DFT results

At the DFT-r2SCAN level, Mo1 Ni1 Zr2 (space group P4/mmm, No. 123) shows a V$_{zz}$(Zr) of 4.14 ×10²¹ V/m², a (V$_{xx}$ − V$_{yy}$)/V$_{zz}$ at the Zr site of 0.00, a size of the Zr NMR quadrupolar coupling C$_{Q}$ of 17.6 MHz, a highest pure quadrupole resonance frequency of zirconium of 5.29 MHz, a V$_{zz}$(Mo) of 6.50 ×10²¹ V/m² and a (V$_{xx}$ − V$_{yy}$)/V$_{zz}$ at the Mo site of 0.00.
According to DFT-r2SCAN, lead bismuth oxyiodide (space group Cmcm, No. 63) has a V$_{zz}$(Pb) of -4.73 ×10²¹ V/m², a (V$_{xx}$ − V$_{yy}$)/V$_{zz}$ at the Pb site of 0.60, a V$_{zz}$(Bi) of -28.4 ×10²¹ V/m², a (V$_{xx}$ − V$_{yy}$)/V$_{zz}$ at the Bi site of 0.26, a size of the Bi NMR quadrupolar coupling C$_{Q}$ of 290 MHz and a highest pure quadrupole resonance frequency of bismuth of 48.1 MHz.
According to DFT-r2SCAN, Y2CoRuGa (space group Imm2) has a V$_{zz}$(Ru) of 8.28 ×10²¹ V/m², a (V$_{xx}$ − V$_{yy}$)/V$_{zz}$ at the Ru site of 0.67, a size of the Ru NMR quadrupolar coupling C$_{Q}$ of 92.1 MHz, a highest pure quadrupole resonance frequency of ruthenium of 25.7 MHz, a V$_{zz}$(Ga) of 9.20 ×10²¹ V/m² and a (V$_{xx}$ − V$_{yy}$)/V$_{zz}$ at the Ga site of 0.59.
According to DFT-r2SCAN, In2 La1 Ni2 (space group C2/m, No. 12) has a V$_{zz}$(La) of 10.5 ×10²¹ V/m², a (V$_{xx}$ − V$_{yy}$)/V$_{zz}$ at the La site of 0.33, a size of the La NMR quadrupolar coupling C$_{Q}$ of 52.3 MHz, a highest pure quadrupole resonance frequency of lanthanum of 11.1 MHz, a V$_{zz}$(Ni) of 7.29 ×10²¹ V/m² and a (V$_{xx}$ − V$_{yy}$)/V$_{zz}$ at the Ni site of 0.46.